Q: What does rev-vdW-DF2 give for the band of the umbrella of CH3 bonded to two Al (one mode per cell) at the reacting site after the step O-SiMe3* + Al2Me6 → O-Al2Me5* + SiMe4 (earlier: SiMe3(NMe2) binds at O-H and loses NMe2 as HNMe2) on hydroxylated α-cristobalite SiO2(101) (single silanols, 4.9 OH/nm²) (1.6 nm² cell) (remark: such values missed their lab check in r2SCAN+rVV10; the product may have lower forms)?
A: The harmonic frequency is 928 cm^-1.